Simulation summary

* OH/H-terminated Si(100)-(2×1) (one of each per dimer, all OH on the same side of the dimer row), I atom (bonded to Si of the surface; accepting an H bond from O) of reacted HI (split into I (on Si) and H (on Si)), coverage = 0.85/nm2: r2SCAN+rVV10 (remark: the surface is metastable, as it has a lower form; other products may be lower) adsorbate–substrate bond distance d(I–Si) 2.53 Å, H···A hydrogen-bond length (accepted from O) 2.71 Å, z − z(top heavy atom of the adsorbate-free surface) 0.6 Å
* bare, unpassivated (100) TiN, I atom (in I3Si; bonded to Si, and to Ti of the surface; one of 2 alike) of reacted SiI4 (split into I3Si (on Ti) and I (on Ti)), coverage = 0.86/nm2: r2SCAN+rVV10 (remark: other products may be lower) iodine–silicon bond length 2.58 Å, adsorbate–substrate bond distance d(I–Ti) 3.02 Å, z − z(top heavy atom of the adsorbate-free surface) 2.9 Å